First-principles data

CaYLi2Sn2 in No. 164 was studied in SOGGA, where its average DOS within approximately ±0.2 eV of the Fermi level equals 0.444 states/eV per atom.
Within r²SCAN, RhAu8 in No. 139 (-3% uniaxial strain parallel to [001]) is found to have an average DOS within approximately ±0.2 eV of the Fermi level of 0.522 states/eV per atom, an energy relative to the unstrained structure of 0.991 meV/atom and a longitudinal stress in uniaxial tension (+) or compression (−) of -0.637 GPa.
Within r²SCAN, MnPd3Cu4 in No. 71 is found to have an average DOS within approximately ±0.2 eV of the Fermi level of 0.287 states/eV per atom, a spin polarization near the Fermi level of -11.89 % and a maximum local spin moment of 4.132 μ_B.
Rb2CuNiCl6 in P-3m1 was studied in r2SCAN+rVV10, where its average DOS within approximately ±0.2 eV of the Fermi level equals 0.469 states/eV per atom, its spin polarization near the Fermi level equals -99.99 % and its maximum local spin moment equals 1.578 μ_B.
Nb2P3 in No. 63 was studied in GGA-PBEsol, where its average DOS within approximately ±0.2 eV of the Fermi level equals 0.541 states/eV per atom.
Within HSE06, InBiS2 in No. 166 ((0001)-plane biaxial strain: +1.6%) is found to have an average DOS within approximately ±0.2 eV of the Fermi level of 0.124 states/eV per atom.
Within GAM, YAu2Al2 in I4/mmm (remark: doubtful: it relaxed to a cell whose proportions differ from the given one's by over 8%) is found to have an average DOS within approximately ±0.2 eV of the Fermi level of 0.463 states/eV per atom.
Within GGA-PBEsol, Hf4BP3 in No. 221 (under an applied pressure of 6 GPa) is found to have an average DOS within approximately ±0.2 eV of the Fermi level of 0.347 states/eV per atom.
Within GGA-PBEsol, Pb2Te5 in No. 12 is found to have an average DOS within approximately ±0.2 eV of the Fermi level of 0.141 states/eV per atom.
Within TPSS, TaMoRu3Co3 in P-4m2 (+1.5% shear strain between [100] and [001]) is found to have an average DOS within approximately ±0.2 eV of the Fermi level of 0.905 states/eV per atom.
PdCuAuIn in No. 47 was studied in GGA-PBEsol, where its average DOS within approximately ±0.2 eV of the Fermi level equals 0.370 states/eV per atom, its mean Fermi velocity ⟨vF⟩ equals 7.546 10⁵ m/s, its isotropic shear modulus μ (Hill approximation) equals 41.48 GPa, its E_VRH equals 114.2 GPa, its Poisson's ratio (Hill) equals 0.376 and its aggregate compressional wave velocity VP equals 4.057 km/s.
TiCo3Pd5 in No. 44 was studied in r²SCAN, where its average DOS within approximately ±0.2 eV of the Fermi level equals 0.590 states/eV per atom, its spin polarization near the Fermi level equals -42.87 % and its maximum local spin moment equals 2.130 μ_B.
TiZrVTe6 in Cm was studied in rVV10, where its average DOS within approximately ±0.2 eV of the Fermi level equals 0.620 states/eV per atom, its spin polarization near the Fermi level equals 58.00 % and its maximum local spin moment equals 1.592 μ_B.
Within HSE06, ZrRu2N in No. 129 is found to have an average DOS within approximately ±0.2 eV of the Fermi level of 0.390 states/eV per atom, a spin polarization near the Fermi level of -32.50 % and a maximum local spin moment of 0.972 μ_B.
BaSrCaRuO6 in No. 216 was studied in r²SCAN (remark: not the ground state), where its average DOS within approximately ±0.2 eV of the Fermi level equals 0.441 states/eV per atom, its spin polarization near the Fermi level equals 100 % and its maximum local spin moment equals 1.206 μ_B.
GdAu2Pb in No. 225 was studied in GGA-PBEsol, where its average DOS within approximately ±0.2 eV of the Fermi level equals 0.497 states/eV per atom, its mean Fermi velocity ⟨vF⟩ equals 6.970 10⁵ m/s, its spin polarization near the Fermi level equals -30.69 %, its isotropic shear modulus μ (Hill approximation) equals 20.58 GPa, its E_VRH equals 57.43 GPa and its elastic stiffness c11 equals 101.4 GPa.
Within GGA-PBEsol, ScBiFe2O6 in No. 146 (FM state) is found to have an average DOS within approximately ±0.2 eV of the Fermi level of 0.498 states/eV per atom, a spin polarization near the Fermi level of -99.81 % and a maximum local spin moment of 3.338 μ_B.
Within BEEF-vdW, Ca4Au3Sb in No. 139 is found to have an average DOS within approximately ±0.2 eV of the Fermi level of 0.496 states/eV per atom.
Within LDA, TaFeIrNi in No. 47 is found to have an average DOS within approximately ±0.2 eV of the Fermi level of 0.786 states/eV per atom, a mean Fermi velocity ⟨vF⟩ of 3.008 10⁵ m/s, a spin polarization near the Fermi level of -22.64 %, an isotropic shear modulus μ (Hill approximation) of 146.1 GPa, an E_VRH of 372.5 GPa and a maximum local spin moment of 1.379 μ_B.
Pd5Ag2Sb in No. 139 was studied in GGA-PBEsol, where its average DOS within approximately ±0.2 eV of the Fermi level equals 0.452 states/eV per atom.
Within WC, RuPt3 in No. 221 is found to have an average DOS within approximately ±0.2 eV of the Fermi level of 1.504 states/eV per atom, a mean Fermi velocity ⟨vF⟩ of 3.364 10⁵ m/s, an isotropic shear modulus μ (Hill approximation) of 118.6 GPa, an E_VRH of 315.1 GPa, an elastic stiffness c11 of 414.7 GPa and an elastic stiffness c12 of 251.2 GPa.
SrSc2FeO6 in R-3 was studied in GGA-PBEsol, where its average DOS within approximately ±0.2 eV of the Fermi level equals 0.558 states/eV per atom, its spin polarization near the Fermi level equals -100 % and its maximum local spin moment equals 1.707 μ_B.
Within HSE03, LaZnAl2Ga in No. 107 (using the LaZnAl2Si cell parameters) (remark: doubtful) is found to have an average DOS within approximately ±0.2 eV of the Fermi level of 0.194 states/eV per atom.
Hf4ZnGaN2 in No. 187 (+3% axial strain along [11-20] at fixed cross-section) was studied in r²SCAN, where its average DOS within approximately ±0.2 eV of the Fermi level equals 0.299 states/eV per atom, its energy relative to the unstrained structure equals 12.29 meV/atom and its longitudinal stress in uniaxial tension (+) or compression (−) equals 8.336 GPa.